Computed values

[r2SCAN with a full core hole] amorphous InGaZnO4 quenched at 3 K/ps, O atom (of a hydroxyl; neighbours Ga at 1.94 Å (which has 5 O), In at 2.29 Å (6 O), In at 2.62 Å (6 O); H at 0.972 Å; 0.97 Å from the defect) at interstitial H (charge +1; as a hydroxyl; nearest metals Ga at 2.5 Å, In at 2.7 Å, Ga at 2.9 Å, In at 3.1 Å and Zn at 3.1 Å), smeared by 1 eV, energy axis anchored to the peak position measured for ZnO (remark: such values missed their lab check; a learned potential made the glass): onset of the O K-edge absorption (where the cross-section reaches 0.25 Mb) = 533.68 eV, centroid of the O K-edge absorption (over 528 to 548 eV) = 538.94 eV, peak energy of the O K-edge absorption (1st of 2 peaks) = 535.5 eV, peak energy of the O K-edge absorption (2nd of 2 peaks) = 539.0 eV
[PBEsol on HSE06 geometries] HfZrO4 (Pc), Ag on Hf's site, polar orthorhombic phase, Hf and Zr in alternate (001) planes, charge 0, spin 1/2, about C1 symmetry: net spin on all the Ag atoms = 0.08 electrons, net spin on all the Hf atoms = 0.00 electrons, net spin on all the O atoms = 0.94 electrons, net spin on all the Zr atoms = -0.01 electrons
[r2SCAN+rVV10 on rev-vdW-DF2 geometries] bare rutile TiO2(110), ordered monolayer of the carboxylic acid C12H24O3 (R-COOH → RCOO* + H*, R = 11-hydroxyundecyl, H* on a surface anion), areal density 3.49 nm⁻², 2-molecule supercell (remark: not checked against measurements; sensitive to the slab's thickness): reaction energy per molecule (from the uncoated surface and the gas, negative if favourable) = -2.75 eV
[RPBE] atom of tantalum replacing aluminum at the coincidence interface joining the (110) face of NiAl to the (0001) face of ruthenium, interfacial solute density of one atom per 0.93 nm², 8:15 surface cells in coincidence at 30°, ruthenium layer strained by -0.2% and -2.2% (remark: the same calculation in r2SCAN missed its lab check; an idealized interface, with no sites tried inside the Ru; the conductor would break within itself first): Rice-Wang change in the work of separation per solute atom (negative if embrittling) (solute on the Ru fracture surface) = 1.98 eV